First-principles data

Zr3AgZn2 in P4/mmm; LDA (remark: doubtful: it relaxed to a cell whose proportions differ from the given one's by over 8%); volume 17.6 Å³/atom
YNiAuZn in R3m, rhombohedral, +2.25% biaxial strain in the (0001) plane; PBEsol; lowest optical phonon at the zone centre (negative if imaginary) 85.21 cm⁻¹
ordered Cd$_{0.75}$Zn$_{0.25}$S$_{0.75}$Te$_{0.25}$ in R3m, rhombohedral; HSE06; volume 26.2 Å³/atom
CaPdGa2Pb in I4mm; PET-OMat-S (machine-learned potential); formation energy -0.46 eV/atom
MgCu$_{2}$GeTe$_{4}$ in I$\bar{4}$2m, tetragonal; PET-OMat-S (machine-learned potential); elastic constant C44 25.32 GPa; Poisson's ratio (Hill average) 0.322; longitudinal speed of sound in a polycrystal 3.668 km/s; transverse speed of sound in a polycrystal 1.880 km/s; elastic Debye temperature 203.7 K
chalcopyrite silver gallium sulfide in I$\bar{4}$2d, tetragonal; AM05; lowest optical phonon at the zone centre (negative if imaginary) 36.20 cm⁻¹
YAuTe$_{2}$ in R$\bar{3}$m, rhombohedral; PET-OMat-S (machine-learned potential); formation energy -0.85 eV/atom
NaCaLaBr$_{6}$ in P3, trigonal, -0.75% biaxial strain in the (11-20) plane; PBEsol; static dielectric constant 11.4
PtZn$_{3}$ in P4/mmm, tetragonal; PBEsol; volume 14.2 Å³/atom
Hf2Si2SeS in P4mm; r²SCANh; volume 17.2 Å³/atom
chalcopyrite CuGaS2 in I-42d, -3% uniaxial strain along [110], other dimensions held; PET-OMat-S (machine-learned potential); lowest optical phonon at the zone centre (negative if imaginary) 72.73 cm⁻¹
SnZr$_{3}$SeTe$_{7}$ in Pm, monoclinic; LDA (remark: doubtful: it includes the strain energy of another functional's geometry); formation energy -0.69 eV/atom
InAl$_{5}$P$_{6}$ in C222, orthorhombic; WC; computed smallest direct gap 1.523 eV
SrHfAs$_{2}$O$_{8}$ in P$\bar{3}$m1, trigonal; PBEsol (remark: without LO-TO splitting); highest zone-center phonon frequency 975 cm-1
4H-zinc sulfide, -1.2% uniaxial strain along [11-20]; PBEsol; computed smallest direct gap 2.087 eV; vs expt.: unstrained ZnS (4H, P63mc): band gap = 3.85 eV
lithium zinc bromide in P$\bar{4}$2m, tetragonal; r²SCAN+D3(BJ); static dielectric constant 4.9
BaMg$_{2}$SbBi in Cm, monoclinic; PBEsol; volume 32.5 Å³/atom
BaScCuTe$_{3}$ in Cmcm, orthorhombic; r2SCAN; bulk modulus 42 GPa
CaSn$_{2}$Sb in P4/mmm, tetragonal, -4.5% biaxial strain in the (001) plane, other dimensions held; HSE06; lowest optical phonon at the zone centre (negative if imaginary) 64.26 cm⁻¹
ordered Ge$_{0.25}$Si$_{0.75}$ in I$\bar{4}$2d, tetragonal, +1.5% uniaxial strain along [100]; GFN1-xTB (tight binding); energy relative to the unstrained cell 1.354 meV/atom; uniaxial stress, positive in tension 1.294 GPa
ordered HgSe$_{0.75}$S$_{0.25}$ in Amm2, orthorhombic, at 3 GPa; HSEsol; computed band gap 0.15 eV
ordered Cd$_{0.25}$Hg$_{0.25}$Zn$_{0.5}$S in I$\bar{4}$, tetragonal; r2SCAN; hole mass (harmonic mean over directions) 0.391 m_e
ZrRhSb in F-43m; SCAN+rVV10; volume 20.4 Å³/atom
Ba$_{2}$OsBiO$_{6}$ in R$\bar{3}$, rhombohedral; SOGGA (remark: not the ground state); volume 15.1 Å³/atom